Task: estimate the TM result for Hf2N4NbZr (space group Pmmm, no. 47) (remark: doubtful: it includes the strain energy of another functional's geometry).
Answer: formation energy -1.69 eV per atom

Q: What does DFT-r2SCAN give for AlGaSc6Si4 (space group C2/m, no. 12)?
A: The mean distance from Al to its 8 nearest neighbours is 2.747 Å and the mean distance from Ga to its 8 nearest neighbours is 2.776 Å.